Relaxed structures from a DFT study of Si3H8 adsorbed on Si-terminated Mo3Si(110) precovered with 3.7 N(CH3)2 per nm²

They can include metastable forms and reference structures, such as a clean host or a free molecule. Learned potentials proposed many of the starting structures, and made any amorphous part.

A slab (C10H38Mo48N5Si27), relaxed in rev-vdW-DF2 with the first 32 atoms held:
128
Lattice="11.9807 0 0 -3.9936 11.2955 0 0 0 27.5" pbc="T T F"
Si 5.99 0 6
Si 9.984 1.412 6
Si 1.997 2.824 6
Si 5.99 4.236 6
Si -1.997 5.648 6
Si 1.997 7.06 6
Si 5.99 8.472 6
Si -1.997 9.884 6
Mo 0.499 0.706 6.865
Mo 3.494 0.706 6.865
Mo -0.499 3.53 6.865
Mo 8.486 3.53 6.865
Mo 4.493 6.354 6.865
Mo 7.488 6.354 6.865
Mo 0.499 9.178 6.865
Mo 3.494 9.178 6.865
Mo 7.987 0.706 7.729
Mo 5.99 2.118 7.729
Mo 3.994 3.53 7.729
Mo 1.997 4.942 7.729
Mo 0 6.354 7.729
Mo -1.997 7.766 7.729
Mo 7.987 9.178 7.729
Mo 5.99 10.589 7.729
Mo 1.498 2.118 8.594
Mo 10.483 2.118 8.594
Mo 6.489 4.942 8.594
Mo 9.485 4.942 8.594
Mo 2.496 7.766 8.594
Mo 5.491 7.766 8.594
Mo -1.498 10.589 8.594
Mo 1.498 10.589 8.594
Si 3.991 1.402 9.431
Si 8.003 2.825 9.411
Si 0.011 4.229 9.431
Si 4.007 5.647 9.437
Si 7.978 7.066 9.413
Si -0.013 8.462 9.444
Si 3.983 9.886 9.436
Si 11.976 0.005 9.478
Mo 9.432 0.633 10.312
Mo 6.543 0.795 10.307
Mo 5.479 3.415 10.285
Mo 2.581 3.576 10.334
Mo 1.438 6.294 10.317
Mo -1.451 6.415 10.329
Mo -2.554 9.117 10.336
Mo 6.488 9.268 10.349
Mo 9.987 3.527 11.129
Mo 7.999 4.935 11.104
Mo 5.995 6.377 11.141
Mo 2 9.177 11.117
Mo -0.013 10.582 11.111
Mo 2.017 0.725 11.175
Mo 0.05 2.133 11.166
Mo 3.986 7.777 11.171
Mo 0.412 4.851 12.007
Mo 3.578 5.049 11.993
Mo 8.396 7.632 11.97
Mo -0.447 7.878 12.118
Mo 7.638 2.255 12.181
Mo 4.389 10.53 12.213
Mo 7.552 10.589 12.157
Mo 4.425 2.017 12.271
Si 5.982 0.062 12.593
Si 10.051 1.323 12.633
Si 5.955 4.155 12.613
Si 1.946 6.994 12.739
Si -1.95 9.853 12.737
Si 9.969 5.672 12.819
Si 2.05 2.915 12.859
Si 5.958 8.496 12.882
H 4.762 2.602 13.91
H 7.548 2.409 13.987
H 4.434 10.463 14.025
N 0.905 7.586 14.145
H 1.766 9.516 14.245
N -3.022 10.109 14.19
Si 8.045 0.78 14.325
H 1.169 0.881 14.315
H 3.175 5.069 14.401
N 9.394 5.29 14.448
H 5.19 6.129 14.363
H 7.64 6.469 14.387
N 1.733 3.525 14.539
H 9.055 8.018 14.546
H -1.162 3.792 14.631
N 5.764 8.136 14.619
H -0.349 10.972 14.638
Si 4.291 1.037 14.694
H 0.251 5.634 14.652
C 1.348 8.754 14.914
C 0.961 0.037 14.979
H 7.414 4.818 15.011
C 8.116 5.682 14.988
C 2.767 4.355 15.142
C 0.349 6.627 15.112
C 5.088 6.946 15.09
C -3.019 8.957 15.106
H 9.279 1.034 15.172
H 0.059 2.395 15.163
C 9.976 4.206 15.193
H 4.003 7.129 15.246
H 9.244 3.389 15.35
H 6.227 10.084 15.292
H -0.029 0.179 15.445
H -0.65 6.958 15.44
H 3.611 3.768 15.547
H 0.499 9.188 15.464
C 0.897 2.956 15.587
H 2.126 8.463 15.645
C 5.707 9.178 15.628
H 3.405 1.758 15.667
H 8.054 8.926 15.717
H 1.723 0.006 15.778
H -2.14 9.031 15.778
Si 6.291 0.769 15.903
H 4.66 9.457 15.875
H 2.339 4.95 15.966
H 8.218 6.055 16.028
H 1.005 6.555 15.997
H 5.514 6.612 16.056
H 0.492 3.766 16.217
H 10.327 4.533 16.193
H 1.475 2.286 16.25
H 6.17 8.828 16.571
H 6.564 1.948 16.801
H 2.325 10.845 16.78

A slab (C10H38Mo48N5Si27), relaxed in rev-vdW-DF2 with the first 32 atoms held:
128
Lattice="11.9807 0 0 -3.9936 11.2955 0 0 0 27.5" pbc="T T F"
Si 5.99 0 6
Si 9.984 1.412 6
Si 1.997 2.824 6
Si 5.99 4.236 6
Si -1.997 5.648 6
Si 1.997 7.06 6
Si 5.99 8.472 6
Si -1.997 9.884 6
Mo 0.499 0.706 6.865
Mo 3.494 0.706 6.865
Mo -0.499 3.53 6.865
Mo 8.486 3.53 6.865
Mo 4.493 6.354 6.865
Mo 7.488 6.354 6.865
Mo 0.499 9.178 6.865
Mo 3.494 9.178 6.865
Mo 7.987 0.706 7.729
Mo 5.99 2.118 7.729
Mo 3.994 3.53 7.729
Mo 1.997 4.942 7.729
Mo 0 6.354 7.729
Mo -1.997 7.766 7.729
Mo 7.987 9.178 7.729
Mo 5.99 10.589 7.729
Mo 1.498 2.118 8.594
Mo 10.483 2.118 8.594
Mo 6.489 4.942 8.594
Mo 9.485 4.942 8.594
Mo 2.496 7.766 8.594
Mo 5.491 7.766 8.594
Mo -1.498 10.589 8.594
Mo 1.498 10.589 8.594
Si -0.001 0.001 9.438
Si 4.002 1.409 9.44
Si 7.99 2.843 9.421
Si 0.004 4.236 9.413
Si 7.97 7.056 9.431
Si -0.001 8.454 9.437
Si 3.985 9.88 9.434
Si 4.007 5.651 9.471
Mo 9.393 0.653 10.288
Mo 6.537 0.799 10.309
Mo 2.582 3.56 10.329
Mo 1.452 6.282 10.325
Mo -1.455 6.422 10.339
Mo -2.547 9.092 10.297
Mo 6.496 9.268 10.346
Mo 5.477 3.45 10.352
Mo 0.035 2.13 11.099
Mo 9.982 3.542 11.129
Mo 7.989 4.956 11.138
Mo 2.017 9.181 11.113
Mo -0.024 10.557 11.108
Mo 2.01 0.704 11.159
Mo 5.996 6.373 11.158
Mo 4.015 7.784 11.204
Mo 0.426 4.796 11.969
Mo 8.435 7.698 12.041
Mo 7.559 10.671 12.03
Mo 3.484 4.96 12.077
Mo -0.41 7.866 12.113
Mo 4.419 2.018 12.247
Mo 7.613 2.253 12.175
Mo 4.402 10.558 12.21
Si 5.969 0.051 12.597
Si 10.035 1.365 12.591
Si 2.007 7.003 12.703
Si -2.02 9.787 12.684
Si 6.035 4.246 12.826
Si 9.989 5.627 12.804
Si 1.991 2.822 12.897
Si 6.029 8.53 12.875
H 4.722 2.528 13.909
H 7.447 2.344 13.968
H 4.581 10.495 14.025
N 0.918 7.548 14.082
H 0.737 0.59 14.238
H 1.701 9.504 14.215
Si 8.065 0.777 14.335
H 3.937 5.532 14.282
N 5.902 4.76 14.518
N 9.638 5.414 14.516
H 0.321 5.578 14.531
N 1.42 2.556 14.569
N 6.031 8.43 14.648
Si 4.308 1.03 14.739
H -1.128 3.72 14.716
H 8 6.749 14.693
H -0.578 11.107 14.667
H 4.072 7.675 14.76
C 1.25 8.742 14.861
H 7.886 9.416 14.893
C 0.757 1.352 15.03
C 4.562 4.966 15.016
C 0.51 6.528 15.047
H 9.28 1.135 15.166
H 4.054 4.015 15.243
H 7.745 4.052 15.186
C 8.934 6.475 15.222
H -0.29 1.556 15.339
H 2.034 4.425 15.298
C 10.227 4.378 15.338
H -2.438 7.394 15.342
H 0.34 9.156 15.324
C 4.8 8.215 15.38
C 6.946 9.242 15.436
C 6.733 4.212 15.565
H -0.408 6.848 15.56
C 1.606 3.489 15.663
H 1.967 8.486 15.659
H 4.339 9.18 15.685
H 6.502 10.229 15.689
H 3.646 1.876 15.786
H 9.465 3.742 15.828
H 1.303 6.38 15.804
Si 6.311 0.52 15.896
H 1.291 0.925 15.902
H 4.578 5.571 15.94
H 6.337 3.255 15.957
H -1.127 4.797 16.147
H 0.647 3.711 16.162
H 8.642 6.135 16.228
H 4.988 7.64 16.305
H 2.281 3.066 16.432
H 6.774 4.913 16.419
H 7.184 8.731 16.388
H 2.343 10.446 16.499
H 6.54 1.438 17.064

A slab (C10H38Mo48N5Si27), relaxed in rev-vdW-DF2 with the first 32 atoms held:
128
Lattice="11.9807 0 0 -3.9936 11.2955 0 0 0 27.5" pbc="T T F"
Si 5.99 0 6
Si 9.984 1.412 6
Si 1.997 2.824 6
Si 5.99 4.236 6
Si -1.997 5.648 6
Si 1.997 7.06 6
Si 5.99 8.472 6
Si -1.997 9.884 6
Mo 0.499 0.706 6.865
Mo 3.494 0.706 6.865
Mo -0.499 3.53 6.865
Mo 8.486 3.53 6.865
Mo 4.493 6.354 6.865
Mo 7.488 6.354 6.865
Mo 0.499 9.178 6.865
Mo 3.494 9.178 6.865
Mo 7.987 0.706 7.729
Mo 5.99 2.118 7.729
Mo 3.994 3.53 7.729
Mo 1.997 4.942 7.729
Mo 0 6.354 7.729
Mo -1.997 7.766 7.729
Mo 7.987 9.178 7.729
Mo 5.99 10.589 7.729
Mo 1.498 2.118 8.594
Mo 10.483 2.118 8.594
Mo 6.489 4.942 8.594
Mo 9.485 4.942 8.594
Mo 2.496 7.766 8.594
Mo 5.491 7.766 8.594
Mo -1.498 10.589 8.594
Mo 1.498 10.589 8.594
Si -0.001 0.001 9.438
Si 4.002 1.409 9.44
Si 7.989 2.842 9.42
Si 0.004 4.236 9.412
Si 7.97 7.057 9.431
Si -0.001 8.454 9.437
Si 3.985 9.88 9.433
Si 4.007 5.652 9.472
Mo 9.393 0.653 10.286
Mo 6.536 0.799 10.309
Mo 2.583 3.561 10.329
Mo 1.452 6.283 10.326
Mo -1.456 6.422 10.338
Mo -2.548 9.092 10.298
Mo 6.495 9.268 10.347
Mo 5.476 3.451 10.353
Mo 0.035 2.13 11.099
Mo 9.982 3.541 11.126
Mo 7.989 4.957 11.133
Mo 2.016 9.181 11.114
Mo -0.025 10.558 11.11
Mo 2.01 0.705 11.16
Mo 5.996 6.374 11.158
Mo 4.015 7.785 11.205
Mo 0.423 4.797 11.969
Mo 8.432 7.699 12.042
Mo 7.557 10.671 12.032
Mo 3.485 4.964 12.079
Mo -0.414 7.867 12.113
Mo 4.419 2.02 12.247
Mo 7.614 2.253 12.173
Mo 4.402 10.56 12.208
Si 5.968 0.053 12.599
Si 10.037 1.367 12.59
Si 2.001 7.005 12.705
Si -2.023 9.789 12.685
Si 6.045 4.244 12.824
Si 9.985 5.624 12.801
Si 1.99 2.824 12.895
Si 6.025 8.528 12.88
H 4.714 2.542 13.909
H 7.446 2.347 13.964
H 4.588 10.504 14.021
N 0.905 7.551 14.08
H 0.754 0.585 14.246
H 4.001 5.648 14.23
H 1.694 9.504 14.218
Si 8.065 0.78 14.332
N 5.91 4.764 14.515
N 9.611 5.397 14.506
H 0.299 5.582 14.529
N 1.424 2.556 14.569
H 7.984 6.746 14.644
H -1.149 3.71 14.716
N 6.006 8.431 14.656
H -0.583 11.141 14.681
Si 4.316 1.054 14.752
H 4.013 7.77 14.758
C 1.23 8.747 14.86
H 7.897 9.346 14.909
C 0.763 1.353 15.032
C 4.568 5.037 14.975
C 0.485 6.534 15.044
H 9.282 1.138 15.163
H 7.688 3.948 15.248
H 4.005 4.112 15.179
C 8.89 6.448 15.207
H -0.288 1.553 15.329
H 2.013 4.438 15.287
C 10.205 4.371 15.335
H 0.315 9.167 15.307
H -2.478 7.356 15.38
C 4.763 8.276 15.38
C 6.95 9.205 15.448
H -0.439 6.857 15.545
C 6.673 4.167 15.587
C 1.598 3.498 15.658
H 1.933 8.491 15.67
H 4.345 9.261 15.682
H 6.542 10.208 15.702
H 3.665 1.911 15.798
H 9.446 3.737 15.831
H 1.268 6.388 15.811
Si 6.318 0.523 15.901
H 1.29 0.936 15.914
H 4.588 5.633 15.904
H 6.209 3.234 15.962
H -1.149 4.796 16.141
H 0.637 3.711 16.155
H 8.547 6.088 16.19
H 4.919 7.696 16.309
H 2.28 3.09 16.43
H 6.724 4.862 16.446
H 7.164 8.684 16.4
H 2.337 10.444 16.492
H 6.563 1.43 17.074

A slab (C10H38Mo48N5Si27), relaxed in rev-vdW-DF2 with the first 32 atoms held:
128
Lattice="11.9807 0 0 -3.9936 11.2955 0 0 0 27.5" pbc="T T F"
Si 5.99 0 6
Si 9.984 1.412 6
Si 1.997 2.824 6
Si 5.99 4.236 6
Si -1.997 5.648 6
Si 1.997 7.06 6
Si 5.99 8.472 6
Si -1.997 9.884 6
Mo 0.499 0.706 6.865
Mo 3.494 0.706 6.865
Mo -0.499 3.53 6.865
Mo 8.486 3.53 6.865
Mo 4.493 6.354 6.865
Mo 7.488 6.354 6.865
Mo 0.499 9.178 6.865
Mo 3.494 9.178 6.865
Mo 7.987 0.706 7.729
Mo 5.99 2.118 7.729
Mo 3.994 3.53 7.729
Mo 1.997 4.942 7.729
Mo 0 6.354 7.729
Mo -1.997 7.766 7.729
Mo 7.987 9.178 7.729
Mo 5.99 10.589 7.729
Mo 1.498 2.118 8.594
Mo 10.483 2.118 8.594
Mo 6.489 4.942 8.594
Mo 9.485 4.942 8.594
Mo 2.496 7.766 8.594
Mo 5.491 7.766 8.594
Mo -1.498 10.589 8.594
Mo 1.498 10.589 8.594
Si -0.003 0.007 9.446
Si 3.985 1.399 9.449
Si 7.999 2.836 9.412
Si 0.018 4.238 9.435
Si 4.007 5.65 9.432
Si 7.987 7.065 9.423
Si 3.977 9.884 9.431
Si -0.01 8.456 9.45
Mo 9.396 0.649 10.291
Mo 6.531 0.797 10.309
Mo 5.48 3.414 10.299
Mo 2.591 3.578 10.334
Mo 1.438 6.288 10.333
Mo -1.44 6.404 10.349
Mo -2.545 9.117 10.334
Mo 6.488 9.263 10.325
Mo 0.039 2.123 11.124
Mo 9.999 3.545 11.142
Mo 8.009 4.944 11.114
Mo 6.004 6.378 11.132
Mo 1.999 9.184 11.114
Mo -0.034 10.561 11.142
Mo 2.002 0.676 11.183
Mo 3.991 7.782 11.168
Mo 3.607 5.076 11.983
Mo 8.425 7.68 11.992
Mo 7.508 10.615 12.038
Mo 0.429 4.804 12.063
Mo -0.457 7.882 12.138
Mo 7.628 2.248 12.178
Mo 4.395 10.533 12.203
Mo 4.438 2.027 12.302
Si 5.981 0.06 12.602
Si 10.039 1.342 12.586
Si 5.97 4.175 12.63
Si 1.956 7.019 12.727
Si 2.057 2.84 12.759
Si -1.939 5.66 12.85
Si 5.984 8.493 12.857
Si -2.034 9.801 12.871
H 4.798 2.661 13.922
H 7.512 2.356 13.974
H 4.522 10.458 14.028
N 0.946 7.627 14.149
H 1.928 9.503 14.204
H 0.987 0.816 14.27
Si 8.113 0.767 14.322
N 1.439 3.684 14.252
H 4.881 6.258 14.37
H 8.337 7.318 14.378
H 2.901 5.217 14.482
N 9.362 5.467 14.479
H -0.274 2.499 14.601
H 7.293 5.888 14.615
N 5.787 8.137 14.581
N -2.444 10.132 14.565
H 9.9 3.45 14.72
H 0.202 5.725 14.692
Si 4.4 1.144 14.79
H -0.266 11.107 14.76
C 8.276 6.329 14.875
C 1.422 8.807 14.883
C 1.099 0.101 15.093
H 9.372 1.07 15.118
C 2.474 4.373 15.051
C 4.964 7.073 15.104
H 6.727 9.924 15.142
C 0.45 3.102 15.164
C 9.306 4.223 15.215
C 0.431 6.689 15.157
H -1.857 8.227 15.198
H 3.29 3.695 15.335
H 8.263 3.853 15.275
H 3.937 7.42 15.349
H 0.58 9.323 15.363
H 0.123 0.009 15.61
H -0.491 7.077 15.609
C 6.097 9.136 15.578
C -2.178 9.182 15.625
H -0.087 3.909 15.685
H 2.139 8.507 15.669
H 1.821 0.504 15.827
H 3.569 1.909 15.787
Si 6.413 0.805 15.948
H 0.931 2.473 15.93
H 2.03 4.77 15.972
H 8.294 6.519 15.967
H 1.171 6.561 15.965
H 5.404 6.658 16.032
H 5.182 9.619 15.987
H -3.077 9.013 16.244
H 9.669 4.352 16.254
H -1.381 9.56 16.3
H 6.635 8.684 16.434
H 6.762 1.961 16.847
H 2.399 10.872 16.812

A slab (C10H38Mo48N5Si27), relaxed in rev-vdW-DF2 with the first 32 atoms held:
128
Lattice="11.9807 0 0 -3.9936 11.2955 0 0 0 27.5" pbc="T T F"
Si 5.99 0 6
Si 9.984 1.412 6
Si 1.997 2.824 6
Si 5.99 4.236 6
Si -1.997 5.648 6
Si 1.997 7.06 6
Si 5.99 8.472 6
Si -1.997 9.884 6
Mo 0.499 0.706 6.865
Mo 3.494 0.706 6.865
Mo -0.499 3.53 6.865
Mo 8.486 3.53 6.865
Mo 4.493 6.354 6.865
Mo 7.488 6.354 6.865
Mo 0.499 9.178 6.865
Mo 3.494 9.178 6.865
Mo 7.987 0.706 7.729
Mo 5.99 2.118 7.729
Mo 3.994 3.53 7.729
Mo 1.997 4.942 7.729
Mo 0 6.354 7.729
Mo -1.997 7.766 7.729
Mo 7.987 9.178 7.729
Mo 5.99 10.589 7.729
Mo 1.498 2.118 8.594
Mo 10.483 2.118 8.594
Mo 6.489 4.942 8.594
Mo 9.485 4.942 8.594
Mo 2.496 7.766 8.594
Mo 5.491 7.766 8.594
Mo -1.498 10.589 8.594
Mo 1.498 10.589 8.594
Si 11.975 0.011 9.428
Si 4 1.421 9.443
Si 7.978 2.829 9.412
Si 4.017 5.653 9.441
Si 7.983 7.064 9.444
Si 0.01 8.473 9.424
Si 3.967 9.873 9.445
Si 0.025 4.248 9.453
Mo 9.383 0.633 10.276
Mo 6.525 0.776 10.316
Mo 2.575 3.599 10.319
Mo 1.473 6.288 10.345
Mo -1.441 6.416 10.316
Mo -2.556 9.118 10.316
Mo 6.498 9.25 10.331
Mo 5.476 3.443 10.352
Mo 2.023 0.716 11.143
Mo 0.031 2.142 11.122
Mo 9.981 3.518 11.091
Mo 7.99 4.951 11.13
Mo 5.992 6.374 11.148
Mo -0.036 10.579 11.134
Mo 3.992 7.769 11.175
Mo 1.996 9.149 11.172
Mo 8.47 7.686 12.041
Mo -0.462 7.888 11.982
Mo 7.548 10.674 11.978
Mo 7.607 2.222 12.145
Mo 0.459 4.882 12.126
Mo 3.579 5.04 12.059
Mo 4.445 2.058 12.24
Mo 4.393 10.522 12.231
Si 5.956 0.046 12.634
Si 10.012 1.332 12.569
Si 2.05 2.932 12.704
Si 9.992 5.617 12.701
Si 6.074 4.272 12.818
Si -2.046 9.857 12.847
Si 1.963 7.013 12.867
Si 5.973 8.555 12.862
H 7.43 2.308 13.943
H 4.752 2.622 13.968
H 4.553 10.446 14.029
H 7.793 6.796 14.118
H 10.692 3.017 14.196
N -1.035 5.12 14.185
H 0.307 0.379 14.3
Si 8.017 0.761 14.315
N 6.29 4.718 14.509
H 4.493 5.767 14.512
H 1.799 9.326 14.538
H 3.388 0.434 14.609
N 2.025 7.237 14.621
N 6.271 8.186 14.57
N -2.105 10.297 14.57
H 8.301 4.208 14.704
H -0.67 7.129 14.723
C 7.577 7.623 14.838
H 8.394 8.37 14.801
C -1.099 3.837 14.897
Si 4.319 1.512 15.033
H 2.197 5.193 15.137
H -0.543 9.04 15.138
C -3.097 11.204 15.109
H 9.235 1.085 15.163
C 5.157 5.243 15.226
C -0.991 6.192 15.191
C 7.41 4.34 15.333
C 2.005 8.528 15.264
H -0.13 3.651 15.392
H 4.709 9.215 15.521
C 2.232 6.188 15.602
H -1.988 6.341 15.646
C -1.35 9.62 15.598
H 1.375 0.729 15.684
H 10.094 3.837 15.672
H 4.567 4.465 15.749
C 5.731 8.881 15.72
H 7.6 7.153 15.838
H 2.966 8.744 15.762
H 8.18 10.685 15.789
H 7.252 3.404 15.903
Si 6.316 0.742 15.99
H 3.585 2.453 15.951
H -0.292 5.929 15.993
H 5.479 5.988 15.976
H 6.326 9.771 16.01
H 7.621 5.128 16.08
H 3.201 6.317 16.115
H 1.235 8.559 16.059
H -1.98 8.937 16.205
H -0.885 10.345 16.296
H 1.466 6.243 16.397
H 5.702 8.203 16.595
H 2.09 10.716 16.65
H 6.764 1.655 17.098

A slab (C10H38Mo48N5Si27), relaxed in rev-vdW-DF2 with the first 32 atoms held:
128
Lattice="11.9807 0 0 -3.9936 11.2955 0 0 0 27.5" pbc="T T F"
Si 5.99 0 6
Si 9.984 1.412 6
Si 1.997 2.824 6
Si 5.99 4.236 6
Si -1.997 5.648 6
Si 1.997 7.06 6
Si 5.99 8.472 6
Si -1.997 9.884 6
Mo 0.499 0.706 6.865
Mo 3.494 0.706 6.865
Mo -0.499 3.53 6.865
Mo 8.486 3.53 6.865
Mo 4.493 6.354 6.865
Mo 7.488 6.354 6.865
Mo 0.499 9.178 6.865
Mo 3.494 9.178 6.865
Mo 7.987 0.706 7.729
Mo 5.99 2.118 7.729
Mo 3.994 3.53 7.729
Mo 1.997 4.942 7.729
Mo 0 6.354 7.729
Mo -1.997 7.766 7.729
Mo 7.987 9.178 7.729
Mo 5.99 10.589 7.729
Mo 1.498 2.118 8.594
Mo 10.483 2.118 8.594
Mo 6.489 4.942 8.594
Mo 9.485 4.942 8.594
Mo 2.496 7.766 8.594
Mo 5.491 7.766 8.594
Mo -1.498 10.589 8.594
Mo 1.498 10.589 8.594
Si 0.007 0.011 9.447
Si 3.996 1.413 9.444
Si 7.997 2.833 9.437
Si -0.012 4.218 9.434
Si 3.989 5.639 9.435
Si 7.981 7.053 9.44
Si 0.007 8.481 9.439
Si 3.997 9.886 9.447
Mo 9.427 0.653 10.347
Mo 6.572 0.779 10.299
Mo 5.464 3.463 10.337
Mo 2.534 3.592 10.339
Mo 1.417 6.279 10.303
Mo -1.437 6.444 10.292
Mo -2.53 9.102 10.333
Mo 6.534 9.259 10.326
Mo 9.992 3.534 11.12
Mo 5.973 6.33 11.148
Mo 3.974 7.728 11.117
Mo 1.99 9.167 11.149
Mo 0.007 10.603 11.125
Mo 2.002 0.718 11.165
Mo 0.005 2.121 11.175
Mo 7.971 4.932 11.162
Mo 8.389 7.688 12.017
Mo 7.571 10.687 12.033
Mo 4.471 2.081 12.05
Mo 7.575 2.26 12.118
Mo 0.444 4.864 12.074
Mo 3.534 4.984 12.059
Mo -0.433 7.883 12.145
Mo 4.43 10.457 12.074
Si 6.061 0.096 12.644
Si -1.941 5.746 12.632
Si 1.928 6.964 12.666
Si 5.982 8.467 12.719
Si 9.946 1.353 12.787
Si -2.019 9.862 12.76
Si 2.057 2.878 12.875
Si 5.976 4.203 12.875
N 8.788 1.998 14.129
N -1.159 8.937 14.148
H 9.661 3.929 14.216
N 5.268 9.177 14.24
H 3.449 8.108 14.254
H 0.579 10.145 14.273
H 6.791 6.48 14.476
N 1.772 2.48 14.582
N 5.882 4.594 14.605
H 9.049 7.846 14.587
H 8.08 0.075 14.674
H 3.399 1.153 14.705
H 0.044 3.666 14.748
H 7.008 10.302 14.714
C 9.11 3.234 14.86
C -0.05 9.522 14.921
H 1.817 0.405 15.046
H -0.245 1.914 14.953
H 4.959 2.758 15.039
C 4.143 8.58 14.961
C 8.23 1.064 15.121
C -2.029 8.221 15.096
C 2.42 1.335 15.178
C 0.476 2.74 15.164
H 8.178 3.72 15.183
C 6.46 5.758 15.237
C 6.237 9.696 15.218
H 0.573 8.712 15.338
H 7.254 1.435 15.474
H -1.495 7.354 15.523
H 3.598 9.362 15.519
C 5.318 3.657 15.559
H 2.829 5.832 15.593
H 4.486 7.819 15.685
H 6.739 8.864 15.749
H 9.723 3.007 15.751
H -0.433 10.135 15.758
H 7.339 5.499 15.866
H 5.727 6.248 15.903
H -2.34 8.898 15.915
H 8.909 0.984 15.99
H 5.729 10.32 15.968
H 4.463 4.101 16.104
H 0.472 5.896 16.193
H 2.574 1.492 16.263
H 0.555 2.852 16.261
H 6.072 3.348 16.313
Si 1.865 5.831 16.732
H 2.023 4.564 17.51
H 2.08 8.941 17.515
H 5.462 7.683 18.067
Si 2.266 7.621 18.199
Si 4.42 7.517 19.125
H 1.272 7.555 19.318
H 4.626 6.189 19.777
H 4.619 8.586 20.15

A slab (C10H38Mo48N5Si27), relaxed in rev-vdW-DF2 with the first 32 atoms held:
128
Lattice="11.9807 0 0 -3.9936 11.2955 0 0 0 27.5" pbc="T T F"
Si 5.99 0 6
Si 9.984 1.412 6
Si 1.997 2.824 6
Si 5.99 4.236 6
Si -1.997 5.648 6
Si 1.997 7.06 6
Si 5.99 8.472 6
Si -1.997 9.884 6
Mo 0.499 0.706 6.865
Mo 3.494 0.706 6.865
Mo -0.499 3.53 6.865
Mo 8.486 3.53 6.865
Mo 4.493 6.354 6.865
Mo 7.488 6.354 6.865
Mo 0.499 9.178 6.865
Mo 3.494 9.178 6.865
Mo 7.987 0.706 7.729
Mo 5.99 2.118 7.729
Mo 3.994 3.53 7.729
Mo 1.997 4.942 7.729
Mo 0 6.354 7.729
Mo -1.997 7.766 7.729
Mo 7.987 9.178 7.729
Mo 5.99 10.59 7.729
Mo 1.498 2.118 8.594
Mo 10.483 2.118 8.594
Mo 6.49 4.942 8.594
Mo 9.485 4.942 8.594
Mo 2.496 7.766 8.594
Mo 5.491 7.766 8.594
Mo -1.498 10.59 8.594
Mo 1.498 10.59 8.594
Si 7.992 2.83 9.422
Si -0.003 4.235 9.442
Si 3.987 5.66 9.438
Si 7.991 7.06 9.427
Si 3.981 9.87 9.438
Si 3.98 1.409 9.457
Si 0.004 8.482 9.452
Si -3.981 11.288 9.455
Mo 9.428 0.621 10.283
Mo 6.546 0.764 10.317
Mo 5.445 3.462 10.318
Mo 2.529 3.608 10.337
Mo 1.413 6.285 10.318
Mo -1.407 6.428 10.316
Mo -2.533 9.102 10.343
Mo 6.514 9.249 10.339
Mo -0.002 2.107 11.124
Mo 9.992 3.534 11.137
Mo 7.981 4.957 11.123
Mo 5.989 6.357 11.138
Mo 1.987 9.18 11.137
Mo 1.995 0.706 11.214
Mo 4.003 7.775 11.167
Mo 0.004 10.599 11.166
Mo 7.559 2.236 11.981
Mo 3.593 5.031 12.016
Mo 8.382 7.65 12.002
Mo 4.462 2.082 12.061
Mo 4.418 10.492 12.104
Mo 7.496 10.618 12.09
Mo 0.416 4.804 12.159
Mo -0.417 7.895 12.169
Si 9.922 1.324 12.632
Si 6.027 0.088 12.742
Si -1.934 5.723 12.656
Si 1.935 6.971 12.671
Si 2.053 2.868 12.766
Si 6.005 4.204 12.815
Si -2.092 9.832 12.761
Si 5.984 8.512 12.872
N 3.194 10.875 14.116
H -0.488 2.384 14.248
N 1.156 3.715 14.161
N -1.242 8.963 14.159
H 2.585 8.851 14.296
H 0.371 10.316 14.318
H 8.284 5.091 14.414
H 4.902 6.337 14.434
H 7.64 1.616 14.547
N 6.469 4.04 14.528
H 2.839 4.928 14.628
H 9.035 7.753 14.578
N 6.013 8.107 14.603
C 0.116 3.003 14.92
C 3.005 9.658 14.912
C 7.617 0.636 15.047
H 4.778 2.866 14.972
C -0.266 9.702 14.967
C 1.968 4.473 15.126
C -2.068 8.177 15.091
H 7.217 9.764 15.079
C 7.662 4.575 15.156
C 5.237 7.044 15.206
H 3.977 9.336 15.305
H 8.63 0.419 15.427
H -0.547 3.733 15.418
C 5.56 3.445 15.49
H -1.478 7.342 15.504
H 0.361 8.987 15.523
H 8.266 3.763 15.612
H 1.366 5.287 15.563
C 6.6 9.002 15.581
H 0.572 2.351 15.69
H 4.338 7.423 15.734
H -0.776 10.365 15.693
H 2.333 9.855 15.766
H 6.915 0.69 15.901
H 2.326 3.809 15.935
H -2.418 8.818 15.921
H 7.417 5.291 15.965
H 5.838 6.498 15.953
H 5.064 4.216 16.114
H 6.103 2.768 16.174
H 5.831 9.529 16.183
H 7.237 8.442 16.291
H 2.131 7.364 16.743
H -0.01 6.985 17.817
H 4.439 10.265 17.95
H 0.767 10.584 17.862
Si 1.39 7.46 18.037
Si 1.436 9.666 18.837
H 2.052 6.555 19.025
Si 3.64 10.38 19.205
H 7.667 0.505 19.664
H 0.676 9.738 20.125
H 4.277 9.524 20.25
